First-principles data

Ti6NbMoCo4 (I4/mmm, No. 139) | WC (remark: doubtful: it includes the strain energy of another functional's geometry) | mixing enthalpy with respect to P4/mmm Ti3MoCo2 and P4/mmm Ti3NbCo2 11.82 meV/atom